Calculated properties

Formula & Symmetry & System & Method & Remark & Result \\
\hline
fourth intermediate in the aqueous cleavage of the Si-N bond of Si(NH2)2F-NHSiH3 (a cluster model of silicon nitride) by HF & - & 4 further explicit waters, etchant at 1 mol/L, associative path; at this point: adduct & B3LYP-D4/C-PCM & - & Si-N distance (bond to the leaving group) 1.939 Å; Si-O distance (new bond) 1.724 Å; angle between the new bond and the bond to the leaving group 93 degrees \\
zinc-blende aluminium arsenide & F4̄3m & C at an interstitial site (Cᵢ), μi = μi(pure element) for every species & r2SCAN with HSE06 band edges & a lower state may be missing; not checked against measurements & formation energy with Fermi level in mid gap 4.45 eV; most stable charge with Fermi level in mid gap 0.00 e \\
iridium & Fm3̄m & isolated 1.35 nm thick (100) slab, d = 7 ML, current parallel to [011], T = 300 K & r2SCAN & not checked against measurements & ballistic conductance per width 29.5 G₀/nm; ballistic conductance per cross-sectional area 1.69 ×10¹⁵ S/m²; ratio to the bulk's ballistic conductance per area 0.844; ratio to the bulk's conductivity (at the same constant relaxation time) 0.686 \\
germanium & Fd3̄m & primary Ge recoil, PKA coordinated by 4 Ge, 144-atom supercell, 0 K, recoil direction [0.69 1 -0.38], 54° from the direction to a bonded neighbor, impact parameter 1.3 Å with the Ge atom 4.5 Å ahead & r2SCAN molecular dynamics & not checked against measurements; may depend on the cell's size, as an interstitial ended nearer an image of its vacancy & energy stored in the relaxed damage (after a recoil of 27.1 eV) 6.22 eV \\
clean (101̄0) surface of AlN following HCl adsorption to a coverage of 3.2 molecules/nm² & - & 0.93 nm² surface cell & r2SCAN+rVV10 & from a provisional projection & mean ICOHP of the intact back bonds to N before the modification (surface Al bonded to 1 Cl of the added atoms) -6.41 eV; mean ICOHP of the intact back bonds to N after the modification (surface Al bonded to 1 Cl of the added atoms) -5.37 eV \\
amorphous In2O3 & - & O atom (bonded to 3 In; to 4 In without the defect; 3.91 Å from the defect) at an O vacancy (charge +2; the missing O was bonded to 4 In; nearest metals In at 2.2 Å, In at 2.4 Å, In at 2.4 Å, In at 2.7 Å and In at 4.0 Å) & HSE06 on r2SCAN geometries & such values missed their lab check; a learned potential made the glass & quadrupole coupling C_Q of ¹⁷O 4.32 MHz \\
H/Ru(0001) (1 ML, fcc hollow) & - & intact adsorbed NH, θ = 0.99 nm⁻² & r2SCAN on r2SCAN+rVV10 geometries & at best metastable, as a reacted form is lower; a bond of the surface opens & work function with the adsorbate 4.64 eV \\
hexagonal Laves phase LuRe₂ & - & r2SCAN-optimized geometry & r2SCAN+SOC & - & mean Fermi velocity 4.28 ×10⁵ m/s \\
the reaction cyclo[C(CHCH3)CHCHCHCHCH]* → cyclo[C(CHCH2)CHCHCHCHCH]* + H* on Mo(321) & - & - & optB88-vdW//rev-vdW-DF2 & the same calculation in rev-vdW-DF2 missed its lab check & activation barrier from the adsorbed reactant 0.42 eV \\
O interstitial in a TiN(111)/amorphous HfO₂/TiN(111) stack with 5.2 additional O per nm² & - & at a depth of 2.5 Å into the electrode from interface 1, 8.6×10¹³ cm⁻² & PBEsol & one site in one model; only metastable here; includes a wider rearrangement of the stack; the oxide holds a little charge at the Fermi level; only its sign was checked against measurements & shift of the electron barrier (positive if the effective work function rises) -0.04 eV \\
hydroxylated α-Al₂O₃(0001) surface with 15.3 bridging OH groups per nm² & - & band of the bend of OH bonded to two Al and Hf (mixed with the bend of OH bonded to two Al; the highest in wavenumber of 3 such; one mode per cell) at the reacting site after the step O-H* + O-HfCl3* → (O)2HfCl2* + HCl (earlier: HfCl4 binds at O-H and loses Cl as HCl), cell area 1.4 nm² & PBEsol & such values missed their lab check in r2SCAN+rVV10; the product may have lower forms & harmonic wavenumber 880 cm-1 \\
bare Si0.5Ge0.5(100), with buckled dimers (p(2×2)) & - & B2H6 adsorbed, 1.22 nm² cell & transition-state theory on HSE06-D3(BJ)//r2SCAN+rVV10 & not checked against measurements; one random arrangement of the alloy & Arrhenius activation energy of molecular desorption (250 °C) 0.41 eV; log10 of the rate constant of molecular desorption in s⁻¹ (150 °C) 10.4; log10 of the rate constant of molecular desorption in s⁻¹ (250 °C) 11.4; log10 of the rate constant of molecular desorption in s⁻¹ (350 °C) 12.0; log10 of the rate constant of molecular desorption in s⁻¹ (450 °C) 12.4 \\
*CH₃CH₂OH + *O → *CH₃CH₂O + *OH on W(110) & - & - & rev-vdW-DF2 & - & O-H distance in the transition state (breaking bond) 1.22 Å; H-O distance in the transition state (forming bond) 1.20 Å; magnitude of the transition state's imaginary frequency (rigid slab) 791 cm-1; net Bader charge on the adsorbate in the transition state -1.19 e; zero-point correction to the forward barrier -0.11 eV \\
Si dangling bond (backed by two Si and one O) with added OH near the interface of HfO2 on Si(001) & - & depth 0.6 Å in the Si, lower (001) face against HfO₂, interface 2 & HISS & one site in one model; the site was built around H, so may be tight; a lower structure may be missing; not checked against measurements & binding energy (positive if bound) relative to a free OH radical (charge 0 before and after) 5.34 eV; binding energy (positive if bound) relative to a free OH radical (Fermi level at the VBM of Si) 4.88 eV; binding energy (positive if bound) relative to a free OH radical (Fermi level at mid-gap of Si) 5.34 eV; binding energy (positive if bound) relative to a free OH radical (Fermi level at the CBM of Si) 5.27 eV \\
amorphous Ga2O3 & - & Ga atom (bonded to 4 O; to 5 O without the defect; 2.31 Å from the defect) at an O vacancy holding one H (charge +1; as H on metal; the missing O was bonded to 4 Ga; nearest metals Ga at 1.8 Å, Ga at 2.1 Å, Ga at 2.2 Å, Ga at 2.3 Å and Ga at 3.4 Å) & r2SCAN & such values missed their lab check; a learned potential made the glass & quadrupole coupling C_Q of ⁷¹Ga 20.0 MHz; field-gradient asymmetry η 0.82 \\
product complex of the gas-phase ligand exchange Ir(acac)(CO)2 + SiH2Cl2 → IrCl(CO)2 + SiH2ClOC(CH3)(CHC(CH3)(O)) & - & singlet; acac: acetylacetonate & ωB97X-D3(BJ) & - & Ir-O distance (bond that the reaction breaks) 3.46 Å; Ir-O Mayer bond order (bond that the reaction breaks) 0.00; Si-Cl distance (bond that the reaction breaks) 3.41 Å; Si-Cl Mayer bond order (bond that the reaction breaks) 0.06; Ir-Cl distance (bond that the reaction forms) 2.35 Å; Ir-Cl Mayer bond order (bond that the reaction forms) 0.64 \\